First-principles data

Mg3Co3In4 in Im-3m by r2SCAN (remark: the magnetic order is undecided) => net magnetic moment μ 0.0 μB per atom
monoclinic Bi₂ZnZrO₆ in P2₁/c, No. 14 by r²SCAN+rVV10 => net magnetic moment μ 0.0 μB per atom
orthorhombic cesium tetraiodoferrate(III) (CsFeI₄) in Pnma, No. 62 by r²SCAN+U+rVV10 => net magnetic moment μ 0.0 μB per atom
tetragonal Ti₄CrGa₁₄Ge in I4/m, No. 87 by PBEsol (remark: the magnetic order is undecided) => net magnetic moment μ 0.1 μB per atom
half-Heusler MnNiSb by r2SCAN => net magnetic moment μ 1.4 μB per atom; vs experiment: saturation moment per atom = 1.28 μB (C1b)
TiWN3 in R32 by r2SCAN => net magnetic moment μ 0.0 μB per atom
orthorhombic AgMn₄AsTe₃ in Pmm2, No. 25 by r²SCAN+rVV10 => net magnetic moment μ 0.0 μB per atom
Cu3Au-type ZrIr₃ by r2SCAN => net magnetic moment μ 0.0 μB per atom
orthorhombic AgFe₂OF₅ in Pmma, No. 51 by r²SCAN+U => net magnetic moment μ 0.0 μB per atom
monoclinic Cu₆Sn in C2/m, No. 12 by r2SCAN => net magnetic moment μ 0.0 μB per atom
monoclinic Cu₂CoSe₃ in C2, No. 5 by r²SCAN+rVV10 => net magnetic moment μ 0.0 μB per atom
trigonal Cu₅AlO₄ in P3̄m1, No. 164 by r2SCAN => net magnetic moment μ 0.0 μB per atom
orthorhombic Hf₆Ge in Pbcm, No. 57 by r2SCAN => net magnetic moment μ 0.0 μB per atom
monoclinic Li₃Nb₃Mo₄B₂₀ in P2/m, No. 10 by r2SCAN => net magnetic moment μ 0.0 μB per atom
tetragonal MgZrSnO₄ in I4/mmm, No. 139 by r²SCAN+rVV10 => net magnetic moment μ 0.0 μB per atom
rhombohedral InReS₃ in R3, No. 146 by r²SCAN+rVV10 => net magnetic moment μ 0.0 μB per atom